Relaxed structures from a DFT study of an extra Cl atom in amorphous TiSi

They can include metastable forms, forms that only their symmetry keeps from distorting, and reference structures, such as a clean host or a free molecule. Many lattices were held, and may come from another functional. Learned potentials proposed many of the starting structures, and made any amorphous part.

A cell of the glass with one added Cl atom (1 Cl, 54 Si and 54 Ti atoms), relaxed in r2SCAN:
109
Lattice="11.8635 -0.1033 0.1679 -0.1041 11.6021 0.0226 0.1663 0.0246 11.7166" pbc="T T T"
Si 1.329 7.724 0.117
Ti 10.477 7.305 0.233
Ti 3.147 9.613 0.302
Si 2.678 4.647 0.698
Si 10.287 9.744 0.748
Ti 9.232 2.818 0.792
Si 10.912 4.829 0.839
Ti 0.755 3.048 0.978
Si 4.379 0.192 1.133
Ti 6.318 2.105 1.058
Si 5.13 4.654 1.116
Si 8.497 5.288 1.151
Si 6.424 10.547 1.358
Ti 1.768 0.192 1.487
Ti 7.995 8.273 1.776
Ti 3.628 2.518 1.948
Si 2.829 7.721 2.037
Ti 0.816 9.264 2.031
Ti 8.704 11.437 2.051
Ti 0.751 6.236 2.183
Si 10.814 1.571 2.266
Ti 5.224 8.288 2.524
Si 6.516 6.079 2.561
Si 9.911 6.273 2.756
Si 3.169 10.004 2.898
Si 7.956 2.049 3.022
Ti 10.325 8.635 3.012
Si 11.228 11.059 2.988
Ti 3.752 5.596 3.067
Si 1.812 3.921 3.163
Ti 5.802 0.508 3.349
Si 5.662 3.465 3.332
Ti 11.135 3.919 3.291
Ti 0.936 1.66 3.708
Ti 8.266 4.451 3.681
Si 6.814 9.809 3.826
Si 3.247 0.726 3.969
Si 0.399 7.996 4.209
Si 9.058 10.315 4.412
Ti 8.03 7.483 4.469
Ti 2.865 7.978 4.639
Ti 9.872 1.363 4.669
Si 1.349 5.712 4.721
Ti 1.253 10.457 4.667
Ti 3.456 3.232 5.021
Ti 5.9 5.416 5.019
Si 5.506 8.007 5.11
Ti 4.403 10.237 5.123
Ti 10.662 6.134 5.22
Si 10.018 3.741 5.423
Si 10.162 8.634 5.554
Si 3.562 5.811 5.702
Si 0.093 0.819 5.922
Si 4.874 0.919 5.857
Ti 0.529 3.382 5.865
Si 5.736 3.001 6.019
Si 8.242 5.479 6.069
Cl 7.935 0.497 6.261
Ti 2.504 0.651 6.528
Ti 7.157 9.669 6.473
Ti 8.073 2.978 6.588
Ti 0.373 8.203 6.793
Si 6.771 7.16 6.947
Si 2.608 9.616 6.878
Ti 10.004 10.788 6.883
Si 10.354 2.048 7.198
Ti 1.644 5.631 7.334
Si 2.461 3.06 7.446
Ti 4.228 7.688 7.402
Ti 9.316 7.376 7.503
Si 9.94 4.811 7.641
Si 0.627 10.61 7.62
Ti 4.613 4.638 7.678
Si 4.939 10.687 7.822
Ti 4.484 1.712 8.364
Si 6.601 3.095 8.487
Si 0.11 3.979 8.514
Ti 7.349 0.289 8.578
Ti 0.261 1.334 8.567
Si 8.682 9.653 8.602
Ti 7.594 5.379 8.739
Si 11.399 6.937 9.109
Ti 6.557 8.606 9.099
Si 9.774 0.106 9.326
Si 3.132 5.93 9.328
Ti 1.731 8.313 9.33
Ti 9.239 2.637 9.385
Si 5.394 6.421 9.436
Ti 2.562 11.224 9.396
Si 4.098 9.023 9.675
Ti 10.986 9.541 9.668
Ti 2.405 3.449 9.933
Si 8.907 7.593 10.014
Si 6.291 1.801 10.314
Ti 9.831 5.167 10.301
Ti 5.1 4.064 10.471
Ti 5.394 11.063 10.512
Ti 0.949 5.581 10.655
Si 11.456 3.008 10.763
Si 1.392 1.301 10.88
Si 3.937 1.601 10.985
Si 7.618 4.003 11.042
Ti 8.247 9.837 11.131
Si 8.228 0.796 11.225
Si 0.923 10.191 11.251
Ti 6.963 6.548 11.473
Ti 10.87 0.559 11.552
Ti 3.961 6.837 11.614
Si 5.837 8.785 11.677

A cell of the glass after its guest was taken out (54 Si and 54 Ti atoms), relaxed in r2SCAN:
108
Lattice="11.8635 -0.1033 0.1679 -0.1041 11.6021 0.0226 0.1663 0.0246 11.7166" pbc="T T T"
Si 1.309 7.805 0.107
Ti 10.529 7.345 0.32
Ti 3.162 9.662 0.301
Si 2.741 4.716 0.671
Ti 6.285 2.013 0.916
Ti 0.91 3.077 0.924
Si 11.004 4.848 0.941
Si 4.333 0.249 1.01
Ti 9.245 2.885 0.95
Si 5.168 4.647 1.044
Si 10.148 9.717 1.082
Si 8.647 5.483 1.233
Si 6.411 10.6 1.323
Ti 1.731 0.235 1.522
Ti 8.027 8.216 1.793
Ti 3.667 2.548 1.857
Ti 8.77 -0.011 2.002
Si 2.777 7.791 2.03
Ti 0.613 9.212 2.068
Si 11.014 1.69 2.163
Ti 0.832 6.22 2.207
Si 6.467 6.119 2.508
Ti 5.168 8.37 2.51
Si 10.032 6.726 2.946
Si 3.068 10.001 2.915
Si 11.268 11.191 2.886
Si 1.887 3.988 3.045
Ti 3.76 5.678 3.039
Si 7.819 2.121 3.091
Si 5.68 3.377 3.344
Ti 5.817 0.479 3.364
Ti 11.186 3.998 3.446
Ti 8.307 4.564 3.657
Ti 9.608 9.589 3.74
Si 6.979 9.694 3.71
Si 3.189 0.703 3.827
Ti 0.984 1.796 3.795
Si 0.05 8.036 4.188
Ti 10.103 1.349 4.448
Ti 7.911 7.316 4.565
Ti 2.631 8.006 4.62
Ti 1.099 10.536 4.617
Si 1.282 5.565 4.767
Si 8.11 11.514 4.785
Ti 5.816 5.462 4.907
Ti 3.441 3.44 5.016
Si 5.445 8.08 5.105
Ti 4.368 10.365 5.237
Ti 10.582 5.909 5.413
Si 4.713 1.41 5.493
Si 9.662 3.53 5.527
Ti 7.032 2.594 5.595
Si 3.524 5.92 5.701
Si 9.956 8.378 5.74
Si 11.901 0.749 6.138
Si 6.419 0.147 6.215
Ti 0.198 3.371 6.164
Si 8.032 5.195 6.202
Ti 2.452 0.783 6.424
Ti 7.336 9.436 6.448
Ti 0.35 8.189 6.767
Si 2.515 9.655 6.778
Ti 10.093 10.621 6.796
Si 6.619 6.963 7.043
Si 9.742 1.528 7.079
Ti 1.649 5.668 7.352
Ti 4.179 7.82 7.43
Si 2.512 3.107 7.452
Ti 4.782 4.681 7.566
Ti 9.202 7.202 7.63
Si 0.626 10.636 7.614
Si 10.098 4.826 7.747
Ti 4.815 1.602 8.043
Si 5.248 10.474 8.002
Si 6.89 3.134 8.165
Ti 7.622 0.339 8.415
Ti 0.225 1.375 8.541
Si 8.776 9.62 8.597
Si 0.244 4.004 8.657
Ti 7.665 5.4 8.94
Si 11.46 6.873 9.111
Ti 6.672 8.564 9.127
Ti 2.747 11.269 9.181
Si 9.904 0.055 9.347
Si 3.199 5.905 9.305
Ti 1.792 8.381 9.315
Ti 9.397 2.678 9.353
Si 5.428 6.448 9.407
Si 4.196 9.071 9.746
Ti 11.064 9.477 9.679
Ti 2.517 3.436 9.953
Si 6.51 1.887 10.071
Si 8.954 7.587 10.131
Ti 5.239 4.079 10.342
Ti 9.899 5.181 10.441
Ti 5.618 11.141 10.508
Si 4.178 1.618 10.717
Ti 1.018 5.6 10.689
Si 1.513 1.265 10.816
Si 11.497 2.991 10.838
Si 8.347 0.854 11.181
Si 7.706 4.007 11.175
Ti 8.339 9.866 11.161
Si 1.005 10.32 11.189
Ti 6.941 6.538 11.528
Ti 10.987 0.481 11.61
Ti 3.954 6.892 11.599
Si 5.892 8.816 11.68

A cell of the glass with one added Cl atom (1 Cl, 54 Si and 54 Ti atoms), relaxed in r2SCAN:
109
Lattice="11.8635 -0.1033 0.1679 -0.1041 11.6021 0.0226 0.1663 0.0246 11.7166" pbc="T T T"
Si 1.309 7.752 0.062
Ti 10.414 7.296 0.235
Ti 3.189 9.66 0.321
Si 2.665 4.714 0.526
Si 10.307 9.737 0.725
Ti 9.239 2.785 0.767
Ti 0.799 3.075 0.806
Si 10.9 4.815 0.786
Si 5.107 4.787 1.032
Ti 6.271 2.001 1.08
Si 8.495 5.237 1.119
Si 4.399 0.238 1.34
Si 6.489 10.698 1.257
Ti 1.782 0.255 1.391
Ti 3.583 2.603 1.816
Ti 7.956 8.535 1.845
Si 2.791 7.76 2.003
Ti 0.79 9.276 1.993
Ti 8.804 11.424 2.03
Si 10.974 1.585 2.134
Ti 0.68 6.297 2.127
Si 6.598 6.142 2.519
Ti 5.201 8.286 2.53
Si 9.82 6.294 2.743
Cl 7.897 1.876 2.925
Si 1.747 4.048 2.878
Si 3.103 10.012 2.863
Ti 3.688 5.68 3.018
Ti 10.291 8.681 3.026
Si 11.318 11.101 2.959
Si 5.455 3.772 3.172
Ti 11.077 3.901 3.275
Ti 8.189 4.314 3.604
Ti 0.994 1.795 3.674
Si 6.655 10.021 3.726
Si 3.248 0.77 3.76
Ti 5.686 1.342 3.983
Si 0.358 7.983 4.195
Ti 10.117 1.192 4.545
Ti 7.968 7.53 4.479
Si 8.86 10.305 4.452
Ti 2.824 8.037 4.629
Ti 1.229 10.539 4.635
Ti 3.244 3.405 4.704
Si 1.312 5.644 4.659
Ti 5.839 5.492 4.957
Ti 4.44 10.418 4.992
Si 5.458 8.113 5.096
Ti 10.6 6.018 5.175
Si 9.818 3.57 5.406
Si 10.16 8.531 5.522
Si 3.531 5.888 5.659
Si 0.304 0.887 5.985
Ti 0.379 3.41 5.966
Si 8.143 5.377 6.011
Si 8.228 0.378 6.053
Si 5.093 2.758 6.099
Si 5.828 0.544 6.414
Ti 2.951 0.758 6.387
Ti 7.622 2.815 6.446
Ti 7.084 9.663 6.475
Si 2.684 9.688 6.736
Ti 0.431 8.269 6.754
Si 6.725 7.132 6.921
Ti 10.26 10.646 6.854
Si 9.953 1.655 7.12
Si 2.759 3.156 7.229
Ti 1.673 5.624 7.316
Ti 4.197 7.738 7.406
Ti 9.279 7.33 7.454
Ti 4.807 4.743 7.609
Si 9.933 4.805 7.566
Si 0.797 10.691 7.601
Si 4.92 10.555 8.002
Ti 7.353 0.266 8.524
Ti 4.62 1.659 8.536
Si 8.71 9.631 8.517
Si 6.668 3.139 8.628
Ti 11.962 1.228 8.684
Si 11.939 3.913 8.668
Ti 7.597 5.41 8.737
Si 11.412 6.904 9.011
Ti 6.557 8.645 9.08
Si 9.752 0.077 9.27
Ti 9.255 2.645 9.329
Si 3.172 5.901 9.313
Ti 1.741 8.296 9.312
Si 5.416 6.458 9.439
Ti 2.644 11.224 9.389
Ti 11.027 9.532 9.589
Ti 2.418 3.376 9.72
Si 4.118 8.998 9.746
Si 8.913 7.592 9.968
Ti 9.813 5.172 10.269
Si 6.314 1.795 10.386
Ti 5.053 4.083 10.455
Ti 0.934 5.572 10.579
Ti 5.434 11.083 10.584
Si 1.362 1.3 10.744
Si 11.409 3.006 10.702
Si 7.603 3.973 11.013
Si 3.898 1.572 11.061
Ti 8.304 9.826 11.061
Si 8.253 0.763 11.22
Si 0.946 10.188 11.21
Ti 10.872 0.529 11.476
Ti 7 6.567 11.459
Ti 3.992 6.931 11.59
Si 5.916 8.82 11.701

A cell of the glass after its guest was taken out (54 Si and 54 Ti atoms), relaxed in r2SCAN:
108
Lattice="11.8635 -0.1033 0.1679 -0.1041 11.6021 0.0226 0.1663 0.0246 11.7166" pbc="T T T"
Si 1.33 7.735 0.074
Ti 10.448 7.322 0.226
Ti 3.191 9.646 0.331
Si 2.692 4.688 0.549
Ti 9.25 2.803 0.746
Si 10.291 9.768 0.734
Ti 0.798 3.053 0.823
Si 10.912 4.827 0.79
Si 5.136 4.73 1.073
Si 8.485 5.222 1.125
Ti 6.342 2.018 1.165
Si 4.404 0.253 1.278
Si 6.479 10.742 1.327
Ti 1.81 0.241 1.4
Ti 3.639 2.598 1.848
Ti 7.946 8.562 1.845
Si 2.801 7.735 2.017
Ti 0.799 9.271 1.994
Ti 8.772 11.521 2.024
Ti 0.693 6.288 2.141
Si 10.903 1.602 2.158
Si 6.614 6.12 2.511
Ti 5.2 8.252 2.523
Si 9.823 6.306 2.731
Si 1.769 4.026 2.893
Si 3.117 10.007 2.878
Si 11.312 11.113 2.927
Ti 3.727 5.637 3.031
Ti 10.29 8.699 3.027
Si 5.594 3.583 3.269
Ti 11.091 3.915 3.274
Ti 8.174 4.283 3.586
Ti 1.012 1.768 3.653
Si 3.348 0.769 3.808
Si 6.621 9.952 3.757
Ti 6.116 1.045 3.931
Si 0.353 7.991 4.199
Si 8.834 10.331 4.423
Ti 10.026 1.216 4.518
Ti 7.969 7.543 4.469
Ti 2.811 8.015 4.633
Ti 1.229 10.544 4.618
Ti 3.276 3.394 4.726
Si 1.314 5.63 4.66
Ti 5.851 5.51 4.933
Si 5.442 8.092 5.096
Ti 4.411 10.369 5.053
Ti 10.602 6.035 5.166
Si 9.835 3.592 5.377
Si 10.152 8.544 5.514
Si 3.538 5.865 5.666
Si 5.338 2.869 5.825
Si 8.148 0.427 6.022
Si 0.245 0.887 5.952
Ti 0.39 3.404 5.964
Si 8.153 5.419 5.99
Si 5.75 0.579 6.43
Ti 2.876 0.725 6.431
Ti 7.708 2.884 6.493
Ti 7.04 9.708 6.47
Ti 0.39 8.267 6.774
Si 2.634 9.661 6.767
Ti 10.187 10.663 6.825
Si 6.732 7.156 6.919
Si 9.958 1.668 7.101
Si 2.743 3.149 7.215
Ti 1.655 5.619 7.307
Ti 4.189 7.707 7.414
Ti 9.276 7.352 7.461
Ti 4.828 4.692 7.592
Si 9.887 4.793 7.558
Si 0.736 10.692 7.581
Si 4.892 10.551 7.989
Ti 7.325 0.3 8.527
Ti 4.608 1.682 8.51
Si 8.676 9.656 8.527
Ti 11.952 1.237 8.671
Si 6.675 3.127 8.658
Si 11.898 3.929 8.664
Ti 7.596 5.417 8.726
Si 11.389 6.929 9.046
Ti 6.54 8.644 9.094
Si 9.726 0.102 9.263
Ti 9.26 2.666 9.321
Si 3.169 5.89 9.293
Ti 1.728 8.288 9.316
Si 5.411 6.444 9.425
Ti 2.607 11.22 9.365
Ti 11 9.557 9.602
Ti 2.392 3.373 9.687
Si 4.102 8.999 9.744
Si 8.909 7.616 9.978
Ti 9.811 5.184 10.283
Si 6.26 1.807 10.432
Ti 5.033 4.096 10.47
Ti 0.942 5.565 10.579
Ti 5.41 11.086 10.579
Si 1.35 1.29 10.741
Si 11.413 3.019 10.706
Si 3.839 1.58 11.03
Si 7.6 3.979 10.996
Ti 8.278 9.872 11.078
Si 8.248 0.817 11.236
Si 0.941 10.166 11.213
Ti 10.865 0.553 11.477
Ti 6.996 6.571 11.458
Ti 3.997 6.908 11.59
Si 5.917 8.838 11.72

A cell of the glass with one added Cl atom (1 Cl, 54 Si and 54 Ti atoms), relaxed in r2SCAN:
109
Lattice="11.635 0.0696 -0.0182 0.0694 11.7844 0.1987 -0.0184 0.195 11.8567" pbc="T T T"
Si 9.635 2.222 0.175
Si 3.065 4.237 0.151
Si 6.387 4.528 0.514
Ti 9.025 4.627 0.737
Si 7.566 6.671 0.652
Si 11.449 8.039 0.727
Ti 2.277 8.704 0.684
Ti 2.261 2.023 1.137
Ti 7.005 9.082 1.111
Ti 7.189 2.11 1.256
Si 9.658 9.746 1.312
Si 11.235 5.431 1.52
Si 4.547 9.74 1.476
Si 1.232 11.538 1.541
Si 4.73 1.476 1.553
Si 7.948 11.399 1.703
Si 3.13 6.359 1.771
Ti 10.306 0.379 1.965
Si 11.454 2.73 1.973
Ti 4.546 4.125 2.218
Ti 1.766 4.282 2.426
Ti 9.547 7.264 2.353
Ti 0.263 9.664 2.704
Si 5.31 6.749 2.771
Ti 0.91 7.015 2.833
Ti 7.322 5.214 2.955
Ti 3.19 11.244 3.133
Si 8.532 3.104 3.203
Si 2.674 8.712 3.208
Ti 5.942 11.401 3.153
Si 3.363 2.067 3.385
Si 7.358 7.737 3.547
Si 8.165 0.772 3.595
Ti 8.699 9.946 3.749
Ti 1.019 1.018 3.752
Si 9.819 4.967 3.914
Ti 6.037 2.38 3.989
Ti 5.107 8.972 4.096
Ti 3.352 6.573 4.413
Si 10.697 8.435 4.353
Cl 1.264 5.315 4.535
Si 5.368 4.742 4.574
Si 10.995 11.02 4.629
Ti 10.454 2.324 4.659
Ti 3.133 3.757 5.143
Ti 1.514 9.401 5.399
Ti 8.963 6.901 5.476
Ti 7.834 4.287 5.574
Si 9.237 0.282 5.723
Si 4.501 1.32 5.689
Ti 5.997 6.867 5.699
Si 7.268 9.005 5.668
Si 4.371 10.583 5.826
Ti 6.806 11.494 5.764
Si 2.429 11.873 5.992
Si 1.015 2.364 6.063
Si 7.362 2.011 6.232
Si 11.426 7.49 6.281
Ti 11.166 4.819 6.502
Si 3.893 8.235 6.475
Ti 9.566 9.625 6.634
Si 3.757 5.739 6.827
Ti 11.669 11.904 7.025
Ti 5.082 3.563 7.077
Si 9.673 2.658 7.222
Si 2.026 4.159 7.361
Si 6.73 5.495 7.588
Si 9.002 5.133 7.723
Si 5.786 1.085 7.838
Ti 1.81 7.06 7.801
Si 0.288 9.248 7.775
Ti 2.997 1.707 7.87
Si 7.655 7.822 7.868
Ti 5.893 9.844 7.887
Ti 2.808 10.056 8.033
Ti 8.387 11.917 8.313
Ti 7.377 3.198 8.447
Ti 10.173 7.213 8.455
Ti 0.498 2.653 8.642
Ti 5.078 7.142 8.642
Si 1.29 0.216 9.19
Si 10.528 0.762 9.237
Si 0.412 5.306 9.162
Si 10.022 9.935 9.233
Ti 3.042 4.923 9.51
Si 5.573 4.74 9.63
Si 4.529 11.731 9.603
Ti 9.94 3.739 9.679
Ti 7.904 5.917 9.997
Si 7.035 1.346 10.129
Si 3.003 7.756 10.061
Ti 0.389 8.199 10.114
Si 7.201 10.308 10.179
Si 2.346 2.463 10.425
Si 2.198 10.047 10.403
Si 6.722 8.051 10.458
Ti 4.703 9.546 10.746
Si 10.503 6.122 10.849
Ti 4.87 2.605 10.919
Si 7.667 3.487 10.871
Ti 9.229 8.377 11.167
Ti 0.142 1.401 11.305
Ti 9.001 11.706 11.272
Ti 0.41 3.984 11.48
Ti 11.55 10.629 11.486
Ti 1.505 6.363 11.675
Ti 4.852 6.687 11.705
Ti 3.191 11.923 11.834
Ti 5.929 11.753 12.022

A cell of the glass with one added Cl atom (1 Cl, 54 Si and 54 Ti atoms), relaxed in r2SCAN:
109
Lattice="11.7049 -0.2435 0.2942 -0.2384 11.8014 0.0396 0.2898 0.0409 11.7197" pbc="T T T"
Ti 4.762 0.954 0.183
Ti 4.151 3.906 0.278
Cl -0.142 7.572 0.3
Si 8.867 2.669 0.533
Si 2.079 5.962 0.722
Si 11.421 2.592 0.776
Ti 10.362 4.955 0.797
Si 5.234 6.308 0.893
Si 3.039 10.604 0.925
Ti 9.986 0.458 1.083
Si 5.464 10.417 1.328
Ti 7.318 4.842 1.377
Ti 9.452 7.98 1.386
Ti 1.407 0.299 1.496
Ti 3.663 8.152 1.496
Ti 7.413 0.698 1.939
Si 5.774 2.627 2.002
Ti 1.022 9.033 2.009
Si 3.372 2.073 2.084
Si 7.019 7.544 2.114
Ti 1.403 3.689 2.178
Si 10.577 10.187 2.165
Si 3.614 5.225 2.312
Ti 7.97 9.97 2.635
Ti 9.455 2.82 2.994
Ti 4.893 0.431 3.174
Si 11.049 4.866 3.426
Ti 8.805 6.088 3.363
Ti 1.658 6.243 3.423
Si 2.786 10.392 3.434
Si 11.546 1.3 3.464
Ti 5.298 6.46 3.553
Si 11.15 7.26 3.589
Ti 5.441 9.321 3.635
Si 0.403 10.982 3.734
Si 9.432 0.061 3.764
Ti 4.446 3.486 3.968
Si 6.961 4.436 3.982
Si 3.285 8.082 4.05
Ti 2.282 1.266 4.288
Si 6.89 1.877 4.27
Si 7.557 8.098 4.35
Ti 10.011 9.271 4.587
Si 6.732 11.253 4.679
Si 2.135 3.99 4.96
Ti 1.104 8.853 5.04
Si 9.144 4.286 5.179
Ti 11.467 3.12 5.276
Si 4.749 1.485 5.654
Si 5.177 5.15 5.652
Ti 4.133 10.58 5.695
Ti 9.092 1.716 5.793
Si 4.914 7.766 5.816
Ti 2.862 6.255 5.899
Ti 10.765 6.333 5.898
Ti 11.306 0.004 5.999
Ti 7.536 6.175 5.957
Ti 6.698 3.289 6.347
Si 8.774 10.68 6.444
Si 1.55 2.019 6.535
Si 9.035 8.144 6.615
Ti 6.719 9.199 6.554
Si 1.638 10.814 6.633
Ti 6.914 0.479 7.142
Ti 3.669 3.597 7.153
Si 1.055 7.494 7.213
Ti 0.858 4.611 7.431
Si 11.033 2.106 7.534
Ti 9.83 4.362 7.58
Ti 3.599 0.656 7.761
Ti 5.306 6.14 7.864
Ti 3.417 8.538 8.002
Si 5.132 10.414 8.09
Si 9.586 0.241 8.211
Si 8.384 2.419 8.244
Si 7.435 4.858 8.195
Ti 10.602 9.396 8.317
Si 2.778 5.988 8.43
Ti 0.539 0.204 8.457
Si 10.766 6.608 8.526
Ti 8.275 7.169 8.75
Si 1.639 2.372 8.905
Si 1.344 9.714 8.981
Ti 6.055 2.933 9.127
Si 5.901 8.19 9.169
Ti 7.628 10.195 9.195
Si 5.689 0.407 9.494
Si 4.297 4.653 9.591
Si 3.814 2.287 9.826
Ti 1.051 7.203 9.84
Si 11.157 4.856 9.967
Ti 10.75 2.301 10.066
Ti 8.701 4.135 10.263
Ti 8.089 1.046 10.387
Ti 6.475 5.595 10.443
Si 9.96 11.254 10.377
Ti 2.602 11.658 10.351
Ti 1.792 4.394 10.471
Si 9.393 8.747 10.548
Ti 3.978 6.982 10.574
Ti 4.879 9.991 10.697
Si 0.567 0.767 10.915
Si 2.567 9.063 10.978
Si 8.776 6.44 11.284
Si 6.803 2.988 11.51
Ti 6.956 8.365 11.527
Ti 11.714 9.706 11.465
Si 2.499 2.235 11.768
Si 7.845 10.72 11.792

A cell of the glass with one added Cl atom (1 Cl, 54 Si and 54 Ti atoms), relaxed in r2SCAN:
109
Lattice="11.7049 -0.2435 0.2942 -0.2384 11.8014 0.0396 0.2898 0.0409 11.7197" pbc="T T T"
Ti 4.79 0.967 0.2
Ti 4.164 3.911 0.281
Cl -0.143 7.557 0.291
Si 8.867 2.668 0.531
Si 2.096 5.968 0.722
Si 11.418 2.589 0.782
Ti 10.361 4.951 0.778
Si 5.228 6.308 0.894
Si 3.086 10.627 0.958
Ti 9.987 0.451 1.084
Si 5.497 10.412 1.338
Ti 7.333 4.876 1.361
Ti 9.448 7.985 1.354
Ti 1.425 0.301 1.498
Ti 3.676 8.16 1.496
Ti 7.419 0.657 2.005
Si 5.822 2.631 2.019
Ti 1.032 9.026 1.989
Si 3.386 2.093 2.085
Si 7.018 7.546 2.115
Ti 1.411 3.697 2.167
Si 10.591 10.182 2.155
Si 3.617 5.216 2.323
Ti 7.987 9.953 2.652
Ti 9.457 2.831 2.981
Ti 4.867 0.422 3.171
Si 11.546 1.312 3.433
Si 11.046 4.869 3.416
Ti 8.803 6.098 3.369
Ti 1.655 6.246 3.419
Si 2.776 10.39 3.442
Ti 5.306 6.453 3.556
Si 11.152 7.26 3.583
Ti 5.436 9.321 3.636
Si 0.404 10.98 3.727
Si 9.465 0.037 3.778
Ti 4.448 3.478 3.984
Si 6.958 4.437 3.975
Si 3.282 8.078 4.043
Ti 2.265 1.278 4.277
Si 6.846 1.873 4.294
Si 7.545 8.093 4.362
Ti 10.014 9.269 4.586
Si 6.708 11.252 4.686
Si 2.125 3.99 4.962
Ti 1.099 8.85 5.033
Si 9.127 4.285 5.174
Ti 11.453 3.119 5.264
Si 4.724 1.468 5.665
Si 5.163 5.147 5.657
Ti 4.112 10.562 5.704
Ti 9.071 1.718 5.781
Si 4.908 7.762 5.812
Ti 2.854 6.26 5.898
Ti 10.744 6.335 5.895
Ti 11.294 0.012 5.983
Ti 7.527 6.17 5.96
Ti 6.68 3.29 6.357
Si 8.765 10.683 6.434
Si 1.542 2.02 6.533
Si 9.018 8.159 6.611
Ti 6.704 9.2 6.555
Si 1.601 10.762 6.673
Ti 6.905 0.479 7.148
Ti 3.652 3.6 7.169
Si 1.044 7.497 7.2
Ti 0.853 4.615 7.413
Si 11.02 2.108 7.525
Ti 9.823 4.364 7.573
Ti 3.573 0.628 7.784
Ti 5.303 6.142 7.865
Ti 3.415 8.533 7.991
Si 5.13 10.411 8.097
Si 9.584 0.237 8.207
Si 8.381 2.414 8.245
Si 7.431 4.856 8.195
Ti 10.666 9.396 8.258
Si 2.773 5.988 8.428
Ti 0.537 0.222 8.459
Si 10.759 6.61 8.524
Ti 8.27 7.165 8.734
Si 1.636 2.383 8.905
Si 1.38 9.739 9.005
Ti 6.053 2.934 9.131
Si 5.898 8.194 9.166
Ti 7.633 10.188 9.188
Si 5.677 0.411 9.499
Si 4.294 4.656 9.595
Si 3.812 2.285 9.827
Ti 1.051 7.225 9.824
Si 11.166 4.852 9.954
Ti 10.743 2.296 10.065
Ti 8.706 4.132 10.257
Ti 8.08 1.033 10.389
Ti 6.477 5.598 10.443
Si 9.964 11.252 10.369
Ti 2.608 11.672 10.396
Ti 1.794 4.403 10.47
Si 9.419 8.741 10.506
Ti 3.979 6.99 10.574
Ti 4.896 9.995 10.712
Si 0.565 0.768 10.921
Si 2.571 9.074 11.025
Si 8.79 6.442 11.255
Si 6.808 3.006 11.507
Ti 6.977 8.348 11.516
Ti 11.714 9.703 11.456
Si 2.504 2.246 11.771
Si 7.881 10.7 11.804
